Simulation summary

Task: estimate the r2SCAN+rVV10 result for GeTe(11-20) (R3m) grown on KBr(100) (Fm-3m).
Answer: interface dipole barrier 0.39 eV

Q: What does r2SCAN+rVV10 give for a Bi2Se3/HfNBr van der Waals heterostructure?
A: The interfacial dipole step ΔV is 0.088 eV.

Task: estimate the r2SCAN+rVV10 result for RuAl(111) (Pm-3m) grown on ZrO2(111) (Fm-3m).
Answer: interface dipole barrier 0.19 eV

Task: estimate the r2SCAN+rVV10 result for a Bi2Te3/MoSSe van der Waals heterostructure.
Answer: interfacial dipole step ΔV -0.006 eV

Q: What does r2SCAN+rVV10 give for GeO2(100) (P4_2/mnm) grown on Cu2O(110) (Pn-3m)?
A: The interface dipole barrier is 1.25 eV.

Q: What does r2SCAN+rVV10 give for NbAs(001) (I4_1md) grown on TiO2(112) (I4_1/amd)?
A: The interface dipole barrier is -0.94 eV.

Task: estimate the r2SCAN+rVV10 result for Fm-3m Ag(111) on I-42d SiO2(101).
Answer: interface dipole barrier -1.14 eV

Q: What does r2SCAN+rVV10 give for BaTiO3(100) (Amm2) grown on BaZnOS(010) (Cmcm)?
A: The interface dipole barrier is 0.37 eV.

Task: estimate the r2SCAN+rVV10 result for PdS2 on SnSe2.
Answer: interfacial dipole step ΔV -0.051 eV

Q: What does r2SCAN+rVV10 give for a WSe2/BiTeI van der Waals heterostructure (remark: unreliable, as it has next to no gap)?
A: The interfacial dipole step ΔV is -0.012 eV.

Task: estimate the r2SCAN+rVV10 result for ZnSnSb2(100) (I-42d) grown on CdTe(100) (F-43m), lattice match 2.
Answer: interface dipole potential step -0.11 eV

Q: What does r2SCAN+rVV10 give for I41md NbP(001) on Pm-3m SrTiO3(110)?
A: The interface dipole barrier is 0.61 eV.

Task: estimate the r2SCAN+rVV10 result for I4/mmm Pt2Si(100) on Cc BiScO3(010).
Answer: interface dipole barrier 1.21 eV

Task: estimate the r2SCAN+rVV10 result for a PbFI/WTe2 van der Waals heterostructure.
Answer: interfacial dipole step ΔV -0.049 eV

Q: What does r2SCAN+rVV10 give for GaN(10-10) (P6_3mc) grown on TaBO4(110) (I4_1/amd)?
A: The interface dipole barrier is 0.31 eV.

Task: estimate the r2SCAN+rVV10 result for YAlO3(001) (Pnma) grown on Dy2O3(110) (Ia-3).
Answer: interface dipole barrier 1.37 eV

Task: estimate the r2SCAN+rVV10 result for I-42d CuAlS2(101) on I-42d ZnGeP2(101), fit 2.
Answer: interface dipole potential step 0.24 eV

Q: What does r2SCAN+rVV10 give for a BiClTe/In2Se3-tet van der Waals heterostructure?
A: The interfacial dipole step ΔV is -0.018 eV.

Task: estimate the r2SCAN+rVV10 result for Fm-3m Pb(110) on P6322 SrTa4O11(10-12).
Answer: interface dipole barrier -0.15 eV

Q: What does r2SCAN+rVV10 give for Ni3Sn4(100) (C2/m) grown on AsS2(100) (P2_1)?
A: The interface dipole barrier is -0.33 eV.

Task: estimate the r2SCAN+rVV10 result for Mg2GeO4(110) (Fd-3m) grown on BaTiO3(010) (Amm2).
Answer: interface dipole barrier 0.57 eV

Task: estimate the r2SCAN+rVV10 result for AgIn5Se8(001) (P-42m) grown on Pb2ZrTiO6(110) (I4mm) [perovskite (100)].
Answer: interface dipole barrier -0.34 eV

Task: estimate the r2SCAN+rVV10 result for C(100) (Fd-3m) grown on Sr3Sn2O7(100) (Cmcm).
Answer: interface dipole barrier 3.09 eV

Q: What does r2SCAN+rVV10 give for TiC(100) (Fm-3m) grown on SiO2(001) (P4_12_12)?
A: The interface dipole barrier is -0.94 eV.

Task: estimate the r2SCAN+rVV10 result for AlInAs2(001) (P-4m2) [zincblende (100)] grown on MgGeAs2(001) (I-42d).
Answer: interface dipole potential step 0.34 eV

Q: What does r2SCAN+rVV10 give for I41/amd Mo2N(100) on Pnma MgB4(100)?
A: The interface dipole barrier is 0.83 eV.

Q: What does r2SCAN+rVV10 give for GeSe(100) (Pnma) grown on MgB4(100) (Pnma)?
A: The interface dipole barrier is 0.54 eV.

Task: estimate the r2SCAN+rVV10 result for Pbca HfO2(010) on I-43d Sc4C3(100).
Answer: interface dipole barrier 0.33 eV

Task: estimate the r2SCAN+rVV10 result for Pd7Se4(100) (P2_12_12) grown on Ba3SiO5(001) (I4/mcm).
Answer: interface dipole barrier 3.34 eV

Q: What does r2SCAN+rVV10 give for SrCu2O2(100) (I4_1/amd) grown on HfO2(010) (Pbca)?
A: The interface dipole barrier is -3.02 eV.